Simulation summary

We ran r2SCAN+rVV10 on a ferroelectric Pca2_1 Hf0.5Zr0.5O2(001) film sandwiched between Ti-terminated TiN(111) electrodes under short-circuit conditions (8 cation planes thick, ordered alloy, rock-salt TiN strained to fit the film, abrupt single-domain model, polarization counted from cubic fluorite, polarized from bottom to top, with one added O atom between cation planes 5 and 6 from the bottom, one per 79 Å², neutral cell) (remark: not checked against measurements; the added atom left the layer that it was put in; the film became distorted at an interface) and found that its shortest relaxed O–Zr distance from the added O is 2.11 Å, its distance from the added O to the nearest O (after relaxation) is 2.35 Å and its shortest relaxed O–Hf distance from the added O is 2.08 Å.